Compound; Case; Functional; mag. moment on the Mg (atomic spheres, 49.93 fs) [μB]; mag. moment on the Mg (atomic spheres, 64.07 fs) [μB]; mag. moment on the Mg (atomic spheres, 80.22 fs) [μB]; mag. moment on the Mg (atomic spheres, 102.54 fs) [μB]
clean MgO(100); recoil ejection of Mg from the surface, 25° off-normal (outward) kick at a random open azimuth to the Mg with 5 Mg-O bonds to the surface, height 0.04 Å below the highest atom, 16.2 eV, one trajectory, 1.41 nm² cell, 0 K; r2SCAN molecular dynamics; 0.18; 0.13; 0.10; 0.04